{"formula": "B4AsP3", "sg": "P-43m", "xc": "PBEsol", "birefringence Δn (ne − no)": 0.000}
{"formula": "CsRbSnBr6", "sg": "F-43m, cubic", "xc": "PBEsol", "birefringence Δn (ne − no)": 0.000}
{"formula": "Zr4Au4AlGa3", "sg": "P-43m, cubic", "xc": "r2SCAN+D3(BJ)-ATM", "birefringence Δn (ne − no)": 0.000}
{"formula": "Mg6SiCTe2", "sg": "Fm-3m, cubic", "xc": "LDA", "birefringence Δn (ne − no)": 0.000}